First-principles data

TlSr2ScV2O10 in No. 2 by B3LYP → volume 14.9 Å³/atom
La2Ni3Ge5 in No. 72 by DFT-r2SCAN → volume 17.6 Å³/atom
Ge3Se2S in P3m1 by r2SCAN+rVV10 → volume 22.1 Å³/atom
Nb5MoC6 in Cmcm by DFT-r2SCAN → volume 11.0 Å³/atom